Simulation summary

When cubic La<sub>4</sub>Ge<sub>3</sub> in #220 is calculated with HSE06, the magnetic moment is 0.00 μB/atom.
We ran r2SCAN on La6CoHg2 in Amm2 and found that its formation energy is -0.28 eV/atom.
We ran r2SCAN+rVV10 on hexagonal MoW<sub>7</sub>Se<sub>16</sub> in #187 and found that its shear modulus is 38 GPa and its Young's modulus is 91 GPa.
We ran the bands' velocities (r2SCAN, with PBEsol's spin-orbit correction) on rhombohedral Th<sub>2</sub>AsTe in #166 (spin-orbit: if heavy) and found that its plasma energy in r2SCAN is 4.12 eV.
When Mg2TiO2(BO3) in Pbam is calculated with Meep, on r2SCAN with the gap of HSE06, the wire-grid extinction ratio at 193 nm is 0.3 dB and the wire-grid transmittance at 193 nm is 94 %.
We ran r2SCAN on trigonal Ag<sub>2</sub>CaTe<sub>2</sub> in #164 and found that its magnetic moment is 0.00 μB/atom.
We ran r2SCAN on the (010) facet of monoclinic KVO<sub>2</sub>(TeO<sub>4</sub>)·H<sub>2</sub>O in #14 and found that its surface energy is 0.35 J/m2.
When monoclinic Be<sub>2</sub>HgSe<sub>3</sub> in #9 is calculated with strained cells' levels (r2SCAN, without spin-orbit coupling), the holes' deformation potential is 1.5 eV.